According to DFT-r2SCAN, ZnNiCr4Se8 (F-43m) has a net spin moment of 0.95 Bohr magnetons per atom.
According to SCAN, the (010) surface of HfPdSi (Pnma) (9.7 Å film) (remark: doubtful: it includes the strain energy of another functional's geometry) has a surface energy per unit area of 2.49 J m-2.
At the SevenNet-l3i5 (machine-learned potential) level, Na3LiB4O8 (P1, triclinic) (remark: doubtful: the cell and its end members may not have kept one structure) shows a mixing energy relative to LiBO2 and NaBO2 in the P21/c structure of 14.25 meV/atom.
According to DFT-PBE, WC-type molybdenum monocarbide has a V/N of 10.4 Å³/atom.